DFT results

Task: estimate the GAM result for neutral V_Ti (site 2 of 2) in hafnium titanium carbide (HfTi4C5) in #166 (40 atoms/cell).
Answer: DOS near EF (about ±0.4 eV) 0.272 states/eV per atom

Task: estimate the optB88-vdW result for lanthanum palladium silicide (La2PdSi3) in #191.
Answer: DOS near EF (about ±0.4 eV) 0.422 states/eV per atom

Task: estimate the HSE12s result for Ti substituting for Nb in Nb2MoNi in P4/mmm (1 in 16).
Answer: DOS near EF (about ±0.4 eV) 0.610 states/eV per atom

Q: What does r2SCAN+D3(BJ)-ATM give for neutral V_Sr (11-fold site) in strontium palladium germanide (Sr2PdGe2) in #12 (30 atoms/cell)?
A: The DOS near EF (about ±0.4 eV) is 0.491 states/eV per atom.

Task: estimate the HSE06 result for Nb3Si5C8 in #156.
Answer: DOS near EF (about ±0.4 eV) 0.250 states/eV per atom

Q: What does r2SCAN+rVV10 give for Os_Fe (6-fold site) in ferroferric oxide in #141 (1 out of 12)?
A: The DOS near EF (about ±0.4 eV) is 0.488 states/eV per atom, the spin polarization near the Fermi level is -95.82 %, the total spin moment per cell is 52 μ_B and the max. atomic spin moment ms is 3.941 μ_B.

Q: What does r2SCAN give for nickel palladium germanide (NiPdGe) in #189?
A: The DOS near EF (about ±0.4 eV) is 0.410 states/eV per atom and the ΔE_mix vs. P-62m Pd2Ge and P-62m Ni2Ge is 109.1 meV/atom.

Q: What does rVV10 give for Co_Pd in titanium palladium telluride (TiPdTe4) in #164 (1 out of 4)?
A: The DOS near EF (about ±0.4 eV) is 0.614 states/eV per atom.

Task: estimate the PBEsol result for As_Si (5-fold site) in lanthanum iron silicide (LaFeSi2) in #63 (1 out of 16).
Answer: DOS near EF (about ±0.4 eV) 0.609 states/eV per atom

Task: estimate the HSE06 result for Mn_Co in intermetallic CoPt3 in #187 (1 out of 9).
Answer: DOS near EF (about ±0.4 eV) 0.540 states/eV per atom, spin polarization near the Fermi level -12.58 % and max. atomic spin moment ms 4.177 μ_B

Q: What does PBEsol give for ScAl2 in Cmmm?
A: The DOS near EF (about ±0.4 eV) is 0.398 states/eV per atom.

Task: estimate the PBEsol result for intermetallic Mo3Co in #223.
Answer: DOS near EF (about ±0.4 eV) 1.133 states/eV per atom, spin polarization near the Fermi level -15.08 % and max. atomic spin moment ms 0.923 μ_B

Task: estimate the r2SCAN result for Ta substituting for Ti in MoSi2-type Ti2Pd in I4/mmm (1 in 18).
Answer: DOS near EF (about ±0.4 eV) 0.704 states/eV per atom

Task: estimate the r2SCAN+rVV10 result for neutral Ag_Cu in L12 AgCu3 (32 atoms/cell).
Answer: DOS near EF (about ±0.4 eV) 0.293 states/eV per atom

Task: estimate the MN12-L result for neutral V_Mg in intermetallic MgPtAl in #62 (24 atoms/cell).
Answer: DOS near EF (about ±0.4 eV) 0.359 states/eV per atom

Q: What does HSE06 give for neutral H_i in Nb5B2As in #69 (32 atoms/cell)?
A: The DOS near EF (about ±0.4 eV) is 0.248 states/eV per atom.

Q: What does HSE06 give for B substituting for P in BaIrP in P213 (1 in 8)?
A: The DOS near EF (about ±0.4 eV) is 0.365 states/eV per atom.

Q: What does r2SCAN-L give for neutral v_O (next to 1 Nb) in vanadium niobium molybdenum oxide (VNbMo2O10) in #99 (28 atoms/cell)?
A: The DOS near EF (about ±0.4 eV) is 0.308 states/eV per atom, the spin polarization near the Fermi level is 7.65 %, the total spin moment per cell is 3.863 μ_B and the max. atomic spin moment ms is 0.788 μ_B.

Task: estimate the PBEsol result for cubic perovskite strontium ferrate(IV) in #221.
Answer: DOS near EF (about ±0.4 eV) 0.239 states/eV per atom, spin polarization near the Fermi level -33.96 % and max. atomic spin moment ms 2.674 μ_B
In experiments on SrFeO3 (Pm-3m), the ordered moment is 2.7 μB (cubic perovskite, for Fe, spiral order, near-stoichiometric oxygen).

Q: What does HISS give for D019 Ti3Sn in #194?
A: The DOS near EF (about ±0.4 eV) is 0.734 states/eV per atom.

Q: What does HISS give for neutral V_Si in scandium manganese ruthenium silicide (ScMnRuSi2) in #119 (25 atoms/cell)?
A: The DOS near EF (about ±0.4 eV) is 0.345 states/eV per atom, the spin polarization near the Fermi level is -5.01 %, the total spin moment per cell is 16.97 μ_B and the max. atomic spin moment ms is 4.080 μ_B.

Task: estimate the HSE06 result for neutral V_Ga (site 1 of 3) in barium silver gallium germanide (Ba2AgGa4Ge3) in #115 (30 atoms/cell).
Answer: DOS near EF (about ±0.4 eV) 0.273 states/eV per atom

Q: What does r2SCAN give for Si_Bi in Sc4BBi2 in #139 (1 out of 10)?
A: The DOS near EF (about ±0.4 eV) is 0.557 states/eV per atom.

Q: What does HISS give for Ca2Ru2BC in #99?
A: The DOS near EF (about ±0.4 eV) is 0.309 states/eV per atom and the ΔE_mix vs. P4/nmm CaRuB and P4/nmm CaRuC is -23.44 meV/atom.